DFT results

r2SCAN meta-GGA gives Sr2RhNbO6 [Fm-3m] a volume of 12.6 Å³/atom.